orthorhombic Er3Ni6Sn5 in #71 | r2SCAN | enthalpy of formation -0.51 eV per atom
orthorhombic calcium thiogallate in #66 | r2SCAN | enthalpy of formation -1.30 eV per atom
NiB4O7 in Cmcm | r2SCAN+U | enthalpy of formation -2.41 eV per atom
monoclinic Ti2Si2O7 in #12 | r2SCANh | enthalpy of formation -3.13 eV per atom
orthorhombic Sc2Nb3Ge3 in #38 | r2SCAN | enthalpy of formation -0.70 eV per atom
hexagonal Sc3IrAl3Si2 in #189 | PBEsol | enthalpy of formation -0.89 eV per atom
half-Heusler NbCoSn | r2SCAN | enthalpy of formation -0.30 eV per atom
tetragonal Y5AsS4 in #87 | r2SCAN | enthalpy of formation -2.19 eV per atom